Crystal	Symmetry	Case	Functional	Remark	Result
Ga3AlAs3Sb	Cm	-	GFN1-xTB (tight binding)	-	volume 24.5 Å³/atom
ordered RuSn0.75Si0.25	R3	-	GGA-PBEsol	-	formation energy -0.16 eV/atom
FePd3B4	Cm	-	MACE-MPA-0 (machine-learned potential)	-	shear modulus (Hill average) 48.91 GPa; Young's modulus (Hill average) 135.3 GPa; Poisson's ratio (Hill average) 0.383; longitudinal speed of sound in a polycrystal 5.521 km/s; transverse speed of sound in a polycrystal 2.401 km/s; elastic Debye temperature 371.9 K
Mg3Hf2O7	Cmc21	+1.5% biaxial strain in the (001) plane	vdW-DF-C09	-	electron effective mass 0.40 m_e
SrGa2TiO6	R32	-	LDA	-	electron effective mass 1.10 m_e
Fe3Co5	Amm2	(001) biaxial strain, ε = -1.2%	GGA-PBEsol	-	calculated band gap 0.00 eV
Cs2AuBiI6	P4/mmm	-	GGA-PBE	-	volume 46.4 Å³/atom
PtNi6Al	P4/mmm	-	EAM (force field)	-	shear modulus (Hill average) 58.33 GPa; Young's modulus (Hill average) 156.1 GPa; elastic constant C11 206.6 GPa; elastic constant C12 141.8 GPa; elastic constant C13 136.8 GPa; elastic constant C33 199.8 GPa
Tl2Ga2SeTe3	Fmm2	+1.5% uniaxial strain along [100]	optB86b-vdW	doubtful: the gap is so narrow that the bands may be crossed or inverted	calculated smallest direct gap 0.342 eV
NbWS4	-	sheet, both in-plane lattice constants changed by +1.2%	GFN1-xTB (tight binding)	-	density of states within about 0.2 eV of the Fermi level 0.850 states/eV per atom; energy relative to the unstrained cell 3.175 meV/atom; mean in-plane stress, positive in tension 1.137 N/m
SnPS3	-	sheet	GGA-PBE	-	lattice constant a 6.662 Å; mean distance to the nearest neighbour 2.225 Å; height between the outermost atoms 3.389 Å
GaAlO3	R3c	uniaxial strain ε = -2% along [0001]	GGA-PBE	doubtful	mean transverse strain 0.412 %